Q: What does r2SCAN+rVV10 give for amorphous silicon-boron-oxygen-hydrogen (10 at.% Si, 35 at.% B, 9 at.% O and 46 at.% H, 1.782 g/cm3) (remark: a learned potential made the glass)?
A: The Young's modulus is 68.4 GPa, the average coordination number is 4.66, the average bond distance is 1.757 Å, the energy of formation from the elements is -0.310 eV per atom and the pressure (p) is 6.3 GPa.

Q: What does r2SCAN+rVV10 give for amorphous carbon (3.324 g/cm3) (remark: a learned potential made the glass)?
A: The Young's modulus is 883 GPa, the average coordination number is 3.89, the average bond distance is 1.532 Å, the energy of formation from the elements is 0.592 eV per atom and the pressure (p) is 11 GPa.